Simulation summary

We ran RPBE//rev-vdW-DF2 on CH₃CCC(CH₃)O* → CH₃CCCCH₃* + O* on Co/Si-terminated CoSi₂(110) (remark: not checked against measurements) and found that its reaction energy for separately adsorbed reactants and products is -0.79 eV.

When N₂H₄* + F* → NH₂NH* + HF* on Rh(111) predosed to 9.9 F per nm² (surface cell area 1.01 nm²) is calculated with optB88-vdW//rev-vdW-DF2 (remark: not checked against measurements; an adsorbed state may be short-lived), the reaction energy for separately adsorbed reactants and products is -0.08 eV.

We ran r2SCAN+rVV10//rev-vdW-DF2 on loss of a C atom from CH₃C* to the Al/Ru-terminated RuAl(110) surface, leaving CH₃* + C* (remark: not checked against measurements; the slab's lower magnetic state isn't used) and found that its reaction energy for separately adsorbed reactants and products is 0.44 eV.

We ran rev-vdW-DF2 on the decomposition of TaF* to Ta* and F* on the (101̄2) surface of TaSi₂, Si-terminated and precovered with 15.7 Si per nm² (surface cell area 1.53 nm²) (remark: this method puts whole depositions too far uphill; the surface itself rearranges; the layer rearranges into a lower form than its reference; an adsorbed state may be short-lived; the layer has a lower arrangement that the search missed; the layer is metastable) and found that its reaction energy for separately adsorbed reactants and products is 0.52 eV.

When the etch step I(g) → I (on its neighbour Ge), with the surface's Ge-Ge parted (the first reaction of I• near the Ge-Ge back bond of (*Ge)GeI3; once the site has reacted with 2 HI) on Ge(111), with one H on each top Ge atom (1.25 nm² cell) is calculated with rev-vdW-DF2//r2SCAN+rVV10 (remark: not checked against measurements; its electronic state is in doubt; without the halogen atom's spin-orbit coupling), the reaction energy ΔE_r from the isolated reactants to the product is -1.55 eV.

We ran r2SCAN+rVV10//rev-vdW-DF2 on the reaction C6H6* → cyclo[CCHCHCHCHCH]* + H* on Ru/Si-terminated CsCl-type RuSi(110) precovered with 14.4 Si per nm² (surface cell area 0.97 nm²) (remark: not checked against measurements; the surface itself rearranges) and found that its reaction energy for separately adsorbed reactants and products is 0.01 eV.

When the reaction Hf(NH2)Cp2Cl2* → HfCp2Cl2* + NH2* on Hf/N-terminated HfN(100) is calculated with optB88-vdW//rev-vdW-DF2 (remark: this method puts whole depositions too far uphill; an adsorbate's ring lies on the surface, and has nearly left its metal), the reaction energy for separately adsorbed reactants and products is 0.83 eV.

When the surface reaction COOH* → CO* + OH* on θ-phase CuAl₂(101) (Al/Cu termination) is calculated with r2SCAN+rVV10//rev-vdW-DF2 (remark: not checked against measurements), the reaction energy for separately adsorbed reactants and products is -0.41 eV.

We ran r2SCAN+rVV10//rev-vdW-DF2 on the reaction Co(tmeda)* → Co(CH3N(CH2)CH2CH2N(CH3)CH3)* + H* on Al/Co-terminated CoAl(110) precovered with 5.5 AlCl per nm² (0.91 nm² cell, tmeda: tetramethylethylenediamine) (remark: this method puts whole depositions too far uphill; the energy of spin polarization is rev-vdW-DF2's; an adsorbed state may be short-lived; the slab's lower magnetic state isn't used) and found that its reaction energy for separately adsorbed reactants and products is -0.63 eV.

When the reaction Ti(cyclo[CCHCHCHCHCH])* → Ti* + cyclo[CCHCHCHCHCH]* on Si/Ti-terminated Ti5Si3(0001) is calculated with rev-vdW-DF2 (remark: this method puts whole depositions too far uphill; the program warned about an electronic state), the reaction energy for separately adsorbed reactants and products is 0.35 eV.

When the reaction Al(iPr-amd)(C2H5)2* → Al(C2H5)2* + iPr-amd* on Al/Cu-terminated η2-CuAl(001) (axes b < c < a) (iPr-amd: N,N'-diisopropylacetamidinate) is calculated with rev-vdW-DF2 (remark: this method puts whole depositions too far uphill), the reaction energy for separately adsorbed reactants and products is -0.57 eV.

When the reaction Ni(iPr-dad)2* → Ni(iPr-dad)* + iPr-dad* on Ni(111) (iPr-dad: 1,4-diisopropyl-1,4-diazabutadiene) is calculated with RPBE//rev-vdW-DF2 (remark: this method puts whole depositions too far uphill), the reaction energy for separately adsorbed reactants and products is -1.09 eV.